{"formula": "theta-Al2O3", "case": "-1% strain applied along the [001] axis", "xc": "GGA-PBEsol", "lowest optical-branch frequency at the BZ center (negative for an imaginary mode) [cm-1]": 182.8, "⟨ε∞⟩": 3.185, "n∞ (orientational average)": 1.785, "expt.": "unstrained Al2O3 (phase not stated): electronic permittivity 3.05; unstrained Al2O3 (sapphire, R-3c): refractive index 1.769 (at 589.3 nm, 293 K)"}
{"formula": "As3Ga3In2P2", "sg": "Imm2, No. 44", "case": "at p = 1 GPa", "xc": "GGA-PBEsol", "electron band mass [m_0]": 0.04}
{"formula": "C2K2Pt", "sg": "P-3m1, No. 164", "case": "+3% strain applied along the [11-20] axis", "xc": "HSE06@PBE", "theoretical Eg (direct) [eV]": 1.694}
{"formula": "Ag4Au3In5", "sg": "P3m1, No. 156", "xc": "optB88-vdW", "remark": "doubtful: it includes the strain energy of another functional's geometry", "E_f [eV atom⁻¹]": 0.07}